- BaLaAlO4 in P212121: r²SCAN Ba-projected mean phonon frequency 104 1/cm, La-projected mean phonon frequency 135 1/cm, Al-projected mean phonon frequency 489 1/cm, O-projected mean phonon frequency 383 1/cm
- Cr<sub>2</sub>MnO<sub>6</sub>Sn in #146: r2SCAN+U Mn-projected mean phonon frequency 195 1/cm, Cr-projected mean phonon frequency 311 1/cm, Sn-projected mean phonon frequency 209 1/cm, O-projected mean phonon frequency 464 1/cm